NiAs-type MgTe (P63/mmc) by r²SCAN -> ΔE relative to the ZB phase 57.61 meV atom⁻¹
BeS (Fm-3m) by PBEsol -> ΔE relative to the ZB phase 490.9 meV atom⁻¹